DFT results

reaction (Cp)* → cyclo[CCHCHCHCH]* + H* on Al-terminated θ-CuAl2(001) / harmonic transition-state theory on RPBE//rev-vdW-DF2 (remark: a much lower path may exist) / log10(k1/s⁻¹), forward step, T = 200 °C: -2.6 / log10(k1/s⁻¹), forward step, T = 300 °C: -0.1 / log10(k1/s⁻¹), forward step, T = 400 °C: 1.7 / log10(k_rev/s⁻¹) at 300 °C, per site at unit coverages: 0.2
c-In2O3, Al–N defect pair (Al_In–N_O), in its lowest form at each charge / DD-r²SCAN (remark: the supercell may bias an open shell's anisotropy; not checked against measurements) / lower bound over defect orientations of the formation energy change per unit tensile biaxial strain in the (001) plane, defect charge 0: 78 meV/% / (dE_f/dε_∥)_max over orientations, (001) biaxial strain, tension positive, q = 0: 132 meV/% / strain sensitivity of the defect formation energy under [110] uniaxial tensile stress, signed minimum over orientations (q = 0): 23 meV/% / rate of change of the formation energy with uniaxial-stress tensile strain along [110], q = 0, highest value over orientations: 56 meV/%
a-HfO2 with a surface OH coverage of 6.7 per nm², reaction [C6H13S]* + HfCl4 → Cl* + [C6H13S]HfCl3 at a full inhibitor layer of hexanethiol (bound by HexSH + OH* → C6H13S* + H2O; 4.2 per nm²), 1.19 nm² cell / r²SCAN+rVV10 (remark: not checked against measurements; in the adsorbed product the ligand only bridges to the surface; one patch of a glass that a learned potential made; other bonds change too) / ΔE_rxn (separated reactants → adsorbed products): -0.51 eV
single GeS sheet adopting the SnS crystal structure, at -2% strain along the zigzag axis with the other axis held, in a form with the polar displacement turned along the zigzag axis, on the polar form's lattice / DFT-r2SCAN (remark: not checked against measurements) / total energy with respect to the polar structure: 1015.19 meV per 4-atom cell
amorphous Ga-Zn mixed oxide with a molar Ga-to-Zn ratio of 1:1, O vacancy holding one H (charge 0; as H on metal; the missing O was bonded to 2 Ga and 1 Zn; nearest metals Zn at 1.8 Å, Ga at 1.9 Å, Ga at 2.1 Å, Zn at 3.4 Å and Ga at 3.5 Å) / HSE06 on r²SCAN geometries (remark: not checked against measurements; a learned potential made the glass; this form is never the stable one in HSE06) / rms EPR linewidth ΔB_rms (whole pattern, In, Ga and H hyperfine structure): 107.4 mT / square root of the second central moment of the full EPR spectrum due to In, Ga and H hyperfine interactions without the nucleus contributing most: 16.8 mT / participation ratio (PR) of the spin density as a fraction of a roughly 160-atom cell: 0.031
hydroxylated monoclinic ZrO2(-111), with 4.5 bridging OH per nm², bis(ethylcyclopentadienyl)ruthenium adsorbed on a full inhibitor layer of aniline (bound by aniline + OH* → C6H6N* + H2O; 2.3 per nm²), less one molecule per cell,, 1.33 nm² cell / transition-state theory on ωB97M-V//r²SCAN+rVV10 (remark: not checked against measurements; with estimated vibrations) / Ea(molecular desorption, 250 °C) in the Arrhenius rate law: 1.26 eV / lg(k_des/s⁻¹), molecular desorption, T = 150 °C: 3.2 / lg(k_des/s⁻¹), molecular desorption, T = 250 °C: 6.1 / lg(k_des/s⁻¹), molecular desorption, T = 350 °C: 8.0
bare rutile-phase TiO2(110) slab, ligand transfer O* + SO2Cl2 → O-SO2Cl* + Cl*, which hands Cl to a top Ti atom (originally bonded to 5 O), 1.15 nm² cell / transition-state theory on ωB97M-V//r²SCAN+rVV10 (remark: not checked against measurements; a higher saddle may lie on the way; sensitive to the slab's thickness; the barrier may be largely the molecule's release from another site) / log10(rate/s⁻¹) per free site, from the gas at 1 Torr and 250 °C: -9.8 / log10(rate/s⁻¹) per free site, from the gas at 1 Torr and 350 °C: -8.1 / log10 of the rate coefficient in s⁻¹ for crossing the activation barrier from the adsorbed state, 150 °C: -12.5 / log10 of the rate coefficient in s⁻¹ for crossing the activation barrier from the adsorbed state, 250 °C: -7.7 / log10 of the rate coefficient in s⁻¹ for crossing the activation barrier from the adsorbed state, 350 °C: -4.3
vacancy-compensated Sr-doped Pca2₁ Hf0.5Zr0.5O2, Sr on 3.12% of cation sites and vacancies on 1.56% of O sites, (001) film at 0% biaxial strain, one quasi-random Zr16Hf15SrO63 cell / r²SCAN+rVV10 / CN_eff(Sr): 6.3 / mean interatomic distance from Sr to its bonded neighbors: 2.441 Å / CN_eff(Hf): 6.7 / mean interatomic distance from Hf to its bonded neighbors: 2.129 Å / CN_eff(Zr): 6.6 / mean interatomic distance from Zr to its bonded neighbors: 2.143 Å